Simulation summary

GaIn2Te4Tl (No. 23) was studied in derived from HSE06 and from an estimate of the branch point (r2SCAN), where its shifted branch-point energy relative to the valence band maximum equals 0.231 eV.
Within derived from HSE06 and from an estimate of the branch point (r2SCAN), CdZn7Se8 (F-43m) is found to have a shifted branch-point energy relative to the valence band maximum of 1.522 eV.
Within derived from HSE06 and from an estimate of the branch point (r2SCAN+rVV10), BaCdO2 (No. 62) is found to have a shifted branch-point energy relative to the valence band maximum of 2.139 eV.
AsBr3Ca3 (No. 221) was studied in derived from HSE06 and from an estimate of the branch point (r2SCAN), where its shifted branch-point energy relative to the valence band maximum equals 0.734 eV.